Q: What does r2SCAN give for hexagonal AlRh2Mg3Y3 (space group P-62m)?
A: The unscreened intraband plasma energy is 3.74 eV, the lowest bare plasma energy over all polarisations is 2.92 eV, the lowest-energy plasmon is 12.69 eV, the plasmonic quality factor −ε1/ε2 at 633 nm is 0.26, the solar absorptivity of the opaque material is 36 % and the luminous transmittance of a 10 nm thick film is 22 %.

Task: estimate the r2SCAN result for rhombohedral SnPt8Ba3 (space group R3m) (remark: elastically unstable).
Answer: 11 component of the elastic stiffness tensor in Voigt notation 123 GPa, 12 component of the elastic stiffness tensor in Voigt notation 99.0 GPa, 13 component of the elastic stiffness tensor in Voigt notation 73.2 GPa, 33 component of the elastic stiffness tensor in Voigt notation 198 GPa, 44 component of the elastic stiffness tensor in Voigt notation 12.3 GPa and 14 component of the elastic stiffness tensor in Voigt notation 21.3 GPa

Q: What does r2SCAN+rVV10 give for La6AsSe2S3 (space group C2/m)?
A: The partial DOS of La 5d states at EF per eV and La atom is 0.70, the partial DOS of La 4f states at EF per eV and La atom is 0.16, the partial DOS of As 4s states at EF per eV and As atom is 0.001, the partial DOS of As 4p states at EF per eV and As atom is 0.11, the partial DOS of Se 4p states at EF per eV and Se atom is 0.063 and the partial DOS of S 3p states at EF per eV and S atom is 0.049.

Task: estimate the r2SCAN with spin–orbit coupling result for monoclinic BaCaH2P2O8 (space group P2_1/c).
Answer: r2SCAN+SOC band gap 6.21 eV

Task: estimate the HSE06 result for tetragonal ThCu2Bi2O4Te2 (space group I4/mmm).
Answer: theoretical band-gap energy 0.35 eV

Task: estimate the r2SCAN+rVV10 result for Cd2CP2O6Cl2·5H2O (space group P-1).
Answer: electron effective mass me* at 5° from c 0.82 m0, effective mass of electrons (2° from the normal to the a–c plane) 0.89 m0 and effective electron mass at 4° to the a direction 1.3 m0

Task: estimate the r2SCAN result for orthorhombic RhNa3H6 (space group Pnma).
Answer: mean Bader basin volume V_Bader of Na 9.7 Å^3, mean Bader basin volume V_Bader of Rh 18.7 Å^3 and mean Bader basin volume V_Bader of H 11.1 Å^3

Q: What does r2SCAN give for orthorhombic MnAsSe (space group Pmn2_1)?
A: The mean Bader basin volume V_Bader of Mn is 12.0 Å^3, the mean Bader basin volume V_Bader of As is 23.8 Å^3 and the mean Bader basin volume V_Bader of Se is 25.7 Å^3.

Task: estimate the r2SCAN with spin–orbit coupling result for C8H8CdN4S2 (space group C2/c).
Answer: hole-band spin splitting 0.00 meV, valence-band spin-splitting constant 0.00 eV Å, spin splitting ΔCB 0.00 meV and spin-splitting coefficient α for conduction electrons 0.00 eV Å

Task: estimate the r2SCAN result for tetragonal Ga3CuLa (space group I4mm).
Answer: principal component of the electric field gradient at the lanthanum site 5.90 ×10²¹ V/m², asymmetry parameter of the electric field gradient at La 0.00, size of the La NMR quadrupolar coupling CQ 29.4 MHz, highest-frequency La NQR line 6.30 MHz, principal component of the electric field gradient at the copper site -0.54 ×10²¹ V/m² and asymmetry parameter of the electric field gradient at Cu 0.00

Q: What does r2SCAN give for orthorhombic Sn5Tl2La3 (space group Cmmm)?
A: The N(EF) is 0.56 per eV per atom.

Task: estimate the r2SCAN result for Ca3AgIn (space group Cmcm).
Answer: formation enthalpy -0.35 eV atom⁻¹

Task: estimate the r2SCAN result for tetragonal CrNdAsO (space group P4/nmm).
Answer: partial DOS of Nd 5d states at EF per eV and Nd atom 0.080, partial DOS of Cr 3d states at EF per eV and Cr atom 1.10, partial DOS of As 4s states at EF per eV and As atom 0.015, partial DOS of As 4p states at EF per eV and As atom 0.50 and partial DOS of O 2p states at EF per eV and O atom 0.034

Q: What does r2SCAN give for tetragonal RuSrSi3 (space group I4mm)?
A: The ratio of absorption cross-section to particle volume for a small sphere suspended in water at wavelengths of 400 to 700 nm is 21 μm²/μm³ and the ratio of absorption cross-section to particle volume for a small sphere suspended in water at wavelengths of 700 to 1350 nm is 4.5 μm²/μm³.

Q: What does r2SCAN give for HfZrSn (space group P-62m)?
A: The cell volume per atom is 22.6 Å^3/atom.

Q: What does r2SCAN+U give for Ba10CuZn4W5O30 (space group P-1)?
A: The mean Bader basin volume V_Bader of Ba is 21.1 Å^3, the mean Bader basin volume V_Bader of Cu is 9.1 Å^3, the mean Bader basin volume V_Bader of Zn is 8.8 Å^3, the mean Bader basin volume V_Bader of W is 8.4 Å^3 and the mean Bader basin volume V_Bader of O is 12.5 Å^3.